First-principles data

Calculations on tetragonal Au1 Cu1 Nb2 V1 (I4mm) with LDA yield a density of states within about 0.4 eV of the Fermi level of 0.713 states/eV per atom.
With PBEsol, we obtain for monoclinic Au3 Rh1 Ta2 (Pm) a calculated band gap of 0.00 eV.
As measured, CuInS2 (chalcopyrite, I-42d) has a band gap of 1.53 eV. Calculations on CuAu-type CuInS2 with GW (G0W0 from HSE06) yield a calculated smallest direct gap of 0.940 eV.
In experiments on GaN (zincblende, F-43m) at ambient pressure, the band gap is 3.3 eV (0 K). With HSE06, we obtain for zincblende GaN (F-43m) (at 6 GPa) a calculated band gap of 3.21 eV.
With GFN1-xTB (tight binding), we obtain for Ga3InP3Sb (Amm2) an elastic Debye temperature of 300.5 K.
Calculations on In2SeS (P2/m) with revTPSS yield a hole mass (harmonic mean over directions) of 0.610 m_e.
With HSE06, we obtain for monoclinic Ga1 O4 Rb2 Sc1 (P2/m) a lowest optical phonon at the zone centre (negative if imaginary) of 76.24 cm⁻¹.
Calculations on monoclinic Mo1 S4 Te1 (P2/m) (+3% biaxial strain in the (100) plane, other dimensions held) with rVV10 (remark: doubtful: it relaxed to a cell whose proportions differ from the given one's by over 8%) yield a lowest optical phonon at the zone centre (negative if imaginary) of 74.31 cm⁻¹.
With r2SCAN, we obtain for tetragonal Au2 Si2 Y1 (I4/mmm) a lowest optical phonon at the zone centre (negative if imaginary) of 47.42 cm⁻¹.
Calculations on monoclinic C2 Li1 O2 (C2/m) with r2SCAN yield a volume of 11.0 Å³ per atom.
Calculations on ZrVAg (P4/nmm) (at 5 GPa) with r2SCAN-L yield a density of states within about 0.2 eV of the Fermi level of 0.824 states/eV per atom.
With MACE-MPA-0 (machine-learned potential), we obtain for orthorhombic Al2 Bi1 O8 Sb1 (Cmmm) a shear modulus (Hill average) of 101.7 GPa, a Young's modulus (Hill average) of 258.5 GPa, a Poisson's ratio (Hill average) of 0.271, a longitudinal speed of sound in a polycrystal of 7.125 km/s, a transverse speed of sound in a polycrystal of 3.994 km/s and an elastic Debye temperature of 592.8 K.